compound; symmetry; theory; result
orthorhombic Sr8In2Al intermetallic; Immm, No. 71; r2SCAN; "field gradient Vzz (In) -5.71 ×10²¹ V/m²; field gradient's asymmetry (In) 0.08; quadrupole coupling size (In) 107 MHz; highest NQR line (In) 17.8 MHz; field gradient Vzz (Al) -1.07 ×10²¹ V/m²; field gradient's asymmetry (Al) 0.44"
rhombohedral potassium lanthanum uranium selenide (K3La3USe8); R-3m, No. 166; r2SCAN+rVV10; "field gradient Vzz (K) -1.03 ×10²¹ V/m²; field gradient's asymmetry (K) 0.11; quadrupole coupling size (K) 1.50 MHz; highest NQR line (K) 0.753 MHz; field gradient Vzz (La) 5.63 ×10²¹ V/m²; field gradient's asymmetry (La) 0.29"